Simulation summary

[optB88-vdW] RuTa₅ in Cmmm, no. 65, +3% axial strain in the [100] direction: electronic DOS in a window of about ±0.2 eV centered on the Fermi energy = 0.770 states/eV per atom
[WC] TiWZn4 in P4/mmm: electronic DOS in a window of about ±0.2 eV centered on the Fermi energy = 0.425 states/eV per atom